Computed values

| formula | symmetry | case | method | remark | result |
|---|---|---|---|---|---|
| wurtzite GaN | P63mc | Mn on Ga's site next to interstitial F, charge +1, spin 1, about Cs symmetry, nucleus: Ga with 4 N at 1.93 to 2.01 Å, 3.24 Å from the atom with the most spin, mean of 2 alike | PBEsol on HSE06 geometries | may be spin-contaminated | e²qQ/h for ⁶⁹Ga 17.7 MHz; spin density integrated over the atom's Voronoi cell 0.010 electrons |
| clean monoclinic ZrO₂(-111) slab | - | C atom (bonded to 3 H and N; C-N 1.47 Å; one of 9 alike) of intact adsorbed Ta(NMe2)5, coverage 0.75 per nm² | HSE06 ΔSCF on r2SCAN+rVV10 geometries | its lab check passed, but had no case like this; partly dissociated, with a bond stretched by over 18% | C 1s binding energy (referenced to the vacuum level of the adsorbate-free surface, calibrated to one measured line) 290.36 eV |
| α-Ga₂O₃ | R-3c | cobalt-for-gallium substitution, with the pure elements as reservoirs | rev-vdW-DF2 with HSE06 band edges | not checked against measurements | defect formation enthalpy with the Fermi energy at midgap 2.26 eV; ground-state defect charge for EF − EV = Eg/2 0.00 e |
| ordered Mg₀.₅Zn₀.₅Se | P-4m2 | rhenium-for-zinc substitution, an ordered alloy | r2SCAN+rVV10 | - | nearest-neighbor Re-Se distance (charge state +1) 2.43 Å; off-center distance of the Re dopant, charge state +1 0.01 Å; nearest-neighbor Re-Se distance (charge state 0) 2.44 Å; off-center distance of the Re dopant, charge state 0 0.10 Å; nearest-neighbor Re-Se distance (charge state -1) 2.52 Å; off-center distance of the Re dopant, charge state -1 0.68 Å |
| sinoite (Si₂N₂O) | - | cobalt-for-silicon substitution, charge -1, spin 2, about C1 symmetry, nucleus: N with 2 Si at 1.68 Å and 1 Co at 1.88 Å, 1.88 Å from the atom with the most spin, mean of 2 alike | PBEsol on HSE06 geometries | - | isotropic hyperfine parameter A_iso of ¹⁴N 7.39 MHz; ¹⁴N anisotropic hyperfine constant b (A∥ = a + 2b) -1.35 MHz; e²Qq/h (¹⁴N) -1.11 MHz; spin density integrated over the atom's Voronoi cell 0.224 electrons |
| cubic diamond (C) | - | germanium–vacancy pair, charge 0, spin 1, about D3d symmetry, nucleus: C with 4 C at 1.51 to 1.56 Å, 1.51 Å from the atom with the most spin, mean of 12 alike | PBEsol on HSE06 geometries | - | ¹³C isotropic hyperfine parameter a_iso -2.15 MHz; anisotropic ¹³C HFC A_aniso (A∥ = A_iso + 2A_aniso) 0.83 MHz; spin density integrated over the atom's Voronoi cell 0.010 electrons |
| single Mo adatom on Si-substituted Ta(110) (Si in 1/4 of the top layer) | - | - | RPBE | not checked against measurements; a lower route may have been missed; the adatom is metastable, as it's lower once it enters or rearranges the surface; it may sink or react before it hops; probably depends on the cell's size; the added element's arrangement is assumed | adatom migration barrier for hopping in the most favorable direction 1.574 eV |
| amorphous phase of La₂O₃ | - | reaction La-O + NH3 → La-NH2 + H-O of one molecule with one La-O bond, at one 2.34 Å bond picked as typical, with the attacked La bonded to 7 O, and the leaving O to 4 La at angles of 96°, 102° and 102° to the bond | rev-vdW-DF2 on r2SCAN+rVV10 geometries | barely checked against measurements; a learned potential made the glass; other bonds change too; probably about 0.2 eV too low, to judge by coupled cluster on molecules; the search is unsure in glasses with a metal; the attacked bond doesn't fully break; a higher saddle may lie on the way | transition-state energy relative to the gas-phase molecule and pristine glass 1.36 eV |
| TiN(100) (clean surface) | - | surface Ti atom (bonded to 5 N and H, and to C of the adsorbate; 0.1 Å below the adsorbate-free surface's top heavy atom) beside the adsorbed product of the step AlMe2* → AlMe* + Me* (earlier: AlMe3 monomer dissociates at its bond to Me), coverage 0.86 per nm² | PBEsol ΔSCF on r2SCAN+rVV10 geometries | its lab check passed, but had no case like this; the program warned about the relaxation's electronic state; its calibration, in a metal, may not carry over; the product may have lower forms | Ti 2p3/2 binding energy (referenced to the Fermi level, calibrated to one measured line) 454.92 eV |
| hydroxyl-covered (0001) face of alpha-Al₂O₃ bearing 15.3 bridged OH groups per square nanometre | - | O atom (in C4H10AlO4; bonded to O and Al) of the adsorbed product of the step O-AlMe(OiPr)* + O3 → O-Al(OiPr)(OOOMe)* (earlier: AlMe2(OiPr) monomer binds at O-H and loses Me as CH4), coverage 0.73 per nm² | r2SCAN+rVV10 | the product may have lower forms | bond distance R(O–O) 1.41 Å; O-Al bond distance 1.81 Å; vertical position with respect to the top non-H surface atom prior to adsorption 2.6 Å |
| anatase cell of 12 TiO₂ units with 4 Zn and 8 Sb occupying Ti positions | - | lowest arrangement found, stress-free, space group Cm | HSE06 on r2SCAN+rVV10 geometries | not checked against measurements | computed band gap Eg 2.36 eV |
| ordered Ga₀.₇₅Al₀.₂₅P | P-43m | manganese-for-aluminum substitution, an ordered alloy | DFT-r2SCAN | - | number of singly occupied orbitals in the +1 charge state 3; number of singly occupied orbitals in the 0 charge state 4; number of singly occupied orbitals in the -1 charge state 5; Mn site-projected magnetic moment inside the PAW augmentation sphere, defect charge +1 3.39 μB; Mn site-projected magnetic moment inside the PAW augmentation sphere, defect charge 0 3.77 μB; Mn site-projected magnetic moment inside the PAW augmentation sphere, defect charge -1 4.15 μB |